Task: estimate the LDA result for rutile TiO2 with 1 Zr for Ti in 8 formula units ((001) film at -2% biaxial strain, space group C2, the ideal rutile cell's axes a ≤ b) (remark: the same calculation in PBEsol on the r2SCAN+rVV10 structure missed its lab check).
Answer: optical relative permittivity parallel to a 7.16, b-axis optical permittivity 7.16 and electronic (ion-clamped) permittivity along c 8.19

Q: What does PBEsol on r2SCAN+rVV10 geometries give for anatase TiO2 with 1 Pb for Ti and 1 O vacancy in 8 formula units (lowest arrangement found, stress-free, space group Cm, the ideal anatase cell's axes a ≤ b) (remark: this method missed its lab check; the anatase cell is partly reconstructed)?
A: The optical relative permittivity parallel to a is 6.38, the b-axis optical permittivity is 5.70 and the electronic (ion-clamped) permittivity along c is 5.81.

Task: estimate the LDA result for SrTiO3 (perovskite, 4 f.u. cell, 1 Ba in place of Sr) (film with +1% biaxial strain in the (001) plane, Pm symmetry, pseudocubic frame with a ≤ b) (remark: the same calculation in PBEsol on the r2SCAN+rVV10 structure missed its lab check; for one orientation of the dopants).
Answer: optical relative permittivity parallel to a 6.07, b-axis optical permittivity 6.07 and electronic (ion-clamped) permittivity along c 6.35

Task: estimate the LDA result for rutile TiO2 ((100) film strained 25% of the way to the lattice of WO2, space group Pnnm, the ideal rutile cell's axes) (remark: the same calculation in PBEsol on the r2SCAN+rVV10 structure missed its lab check).
Answer: optical relative permittivity parallel to a 7.25, b-axis optical permittivity 7.39 and electronic (ion-clamped) permittivity along c 8.87

Task: estimate the PBEsol on r2SCAN+rVV10 geometries result for SrTiO3 (perovskite, 4 f.u. cell, 1 Zr in place of Ti) (biaxially strained (001) film, ε = +3%, space group P1, pseudo-cubic frame with a ≤ b) (remark: this method missed its lab check; for one orientation of the dopants; its symmetry isn't settled).
Answer: optical relative permittivity parallel to a 5.24, b-axis optical permittivity 5.24 and electronic (ion-clamped) permittivity along c 5.55

Task: estimate the LDA result for a rutile cell of 16 TiO2 formula units with 2 Ti replaced with Y and 1 O atom removed (stress-free P1 cell, most stable atomic arrangement found, axes from the ideal rutile unit cell (a ≤ b)) (remark: the same calculation in PBEsol on the r2SCAN+rVV10 structure missed its lab check; the rutile cell is partly reconstructed; the rutile cell can't hold a distortion that may lower it).
Answer: optical relative permittivity parallel to a 6.37, b-axis optical permittivity 6.29 and electronic (ion-clamped) permittivity along c 7.24

Q: What does LDA give for SrTiO3 (perovskite, 8 f.u. cell, 4 Ba in place of Sr) (one quasi-random cell, (001) film clamped to the lattice of SrMoO3, space group Cc, pseudocubic axes a ≤ b) (remark: the same calculation in PBEsol on the r2SCAN+rVV10 structure missed its lab check; for one orientation of the dopants)?
A: The optical relative permittivity parallel to a is 6.19, the b-axis optical permittivity is 6.19 and the electronic (ion-clamped) permittivity along c is 6.44.

Task: estimate the LDA result for the 4-formula-unit perovskite SrTiO3 cell containing 1 Ga and 1 Nb in place of Ti atoms (zero-stress geometry in P4/m, lowest-energy atomic arrangement found, axes chosen so that apc ≤ bpc ≤ cpc) (remark: the same calculation in PBEsol on the r2SCAN+rVV10 structure missed its lab check).
Answer: optical relative permittivity parallel to a 5.52, b-axis optical permittivity 5.52 and electronic (ion-clamped) permittivity along c 5.57